DFT results

compound & symmetry & case & method & result & experiment \\
\hline
rhombohedral Ga4 In3 P7 & R3m & - & GFN1-xTB (tight binding) & lowest zone-center optical phonon frequency (negative if imaginary) 31.06 cm^-1 & - \\
monoclinic caesium dihydrogen arsenate & P2$_1$ & - & DFT (PBE) & lowest zone-center optical phonon frequency (negative if imaginary) 33.79 cm^-1; direction-averaged optical dielectric constant 2.475; mean long-wavelength refractive index 1.573 & CsH2AsO4 (I-42d): refractive index 1.56 (single crystal, at 694 nm, in the basal plane, 293 K) \\
trigonal Al1 As3 Ga2 & P3m1 & fixed In$_2$AlAs$_3$ cell & DFT (PBEsol) & lowest zone-center optical phonon frequency (negative if imaginary) 58.83 cm^-1 & - \\
ScInN2 & C2/m & - & PET-OMAD-S (machine-learned potential) & lowest zone-center optical phonon frequency (negative if imaginary) 98.79 cm^-1 & - \\
cuprite-type disilver oxide & - & -0.8% (110) biaxial strain & MACE-MPA-0+D3(BJ) (machine-learned potential) & lowest zone-center optical phonon frequency (negative if imaginary) 25.92 cm^-1 & - \\
α-AgGaO2 & R-3m & - & vdW-DF-cx & lowest zone-center optical phonon frequency (negative if imaginary) 72.07 cm^-1 & - \\
LiMg6GaO8 & P4/mmm & +1% uniaxial strain along [110] & DFT (PBE) & lowest zone-center optical phonon frequency (negative if imaginary) 127.6 cm^-1; direction-averaged optical dielectric constant 3.445; mean long-wavelength refractive index 1.856 & - \\
tetragonal ordered Ga$_{0.5}$Al$_{0.5}$Sb & P$\bar{4}$m2 & - & DFT (PBEsol) & lowest zone-center optical phonon frequency (negative if imaginary) 56.79 cm^-1 & - \\
trigonal Al1 As2 B1 Ga2 N2 & P3m1 & - & MACE-MPA-0 (machine-learned potential) & lowest zone-center optical phonon frequency (negative if imaginary) 54.75 cm^-1 & - \\
CaF2-type cobalt disilicide & - & uniaxially strained by +3% along [110] & DFT-LDA & lowest zone-center optical phonon frequency (negative if imaginary) 316.5 cm^-1 & - \\
trigonal ordered In$_{0.125}$Ga$_{0.875}$Te$_{0.375}$Se$_{0.625}$ & P3m1 & - & PET-MAD-S 1.6+D3(BJ) (machine-learned potential) & lowest zone-center optical phonon frequency (negative if imaginary) 12.04 cm^-1 & - \\
InCuO & P-42m & - & MACE-MPA-0 (machine-learned potential) & lowest zone-center optical phonon frequency (negative if imaginary) -26.18 cm^-1 & - \\
trigonal Al1 As1 La1 P1 & P3m1 & - & DFT (PBEsol) & lowest zone-center optical phonon frequency (negative if imaginary) 23.99 cm^-1 & - \\
CsRbBr8 & Pc & - & PET-OMat-S (machine-learned potential) & lowest zone-center optical phonon frequency (negative if imaginary) 14.79 cm^-1 & - \\
WC-type molybdenum monocarbide & - & - & r2SCAN meta-GGA & lowest zone-center optical phonon frequency (negative if imaginary) 500.9 cm^-1 & - \\
Hf1 S1 Se1 & - & atomically thin sheet, uniaxial Δa/a$_0$ = -0.8%, with a the shortest lattice vector & SevenNet-0 (machine-learned potential) & lowest zone-center optical phonon frequency (negative if imaginary) 51.95 cm^-1 & - \\
tetragonal ordered CdS$_{0.5}$Se$_{0.5}$ & P$\bar{4}$m2 & - & DFT (PBE) & lowest zone-center optical phonon frequency (negative if imaginary) 46.43 cm^-1 & - \\
orthorhombic ordered Cd$_{0.75}$Hg$_{0.25}$S$_{0.25}$Te$_{0.75}$ & Pmm2 & - & DFT (PBEsol) & lowest zone-center optical phonon frequency (negative if imaginary) 23.12 cm^-1 & - \\
trigonal Bi2 Ge1 In2 Se7 & P$\bar{3}$m1 & - & DFT-LDA & lowest zone-center optical phonon frequency (negative if imaginary) -69.73 cm^-1 & - \\
magnesium monoxide & - & +3% (001) biaxial strain & DFT (PBE) & lowest zone-center optical phonon frequency (negative if imaginary) 274.8 cm^-1; direction-averaged optical dielectric constant 3.294; mean long-wavelength refractive index 1.815; birefringence (n$_e$ − n$_o$) -0.030 & unstrained MgO (Fm-3m): refractive index 1.66 (polycrystal, at 4300 nm, hot-pressed); unstrained MgO (NaCl type, Fm-3m): electronic permittivity 2.95 (infrared reflectivity oscillator fit) \\
tetragonal iron disilicide & P4/mmm & uniaxially strained by -0.75% along [100] & DFT (PBE) & lowest zone-center optical phonon frequency (negative if imaginary) 222.7 cm^-1 & - \\
2H-tungsten(IV) telluride & - & - & r²SCAN+rVV10 & lowest zone-center optical phonon frequency (negative if imaginary) 21.39 cm^-1 & - \\
hexagonal zinc telluride & P6$_4$22 & +0.75% (0001) biaxial strain & DFT (PBEsol) & lowest zone-center optical phonon frequency (negative if imaginary) 52.20 cm^-1 & - \\
orthorhombic ordered Cd$_{0.25}$Mg$_{0.75}$Se$_{0.25}$Te$_{0.75}$ & Pmm2 & - & DFT (PBEsol) & lowest zone-center optical phonon frequency (negative if imaginary) 40.43 cm^-1 & - \\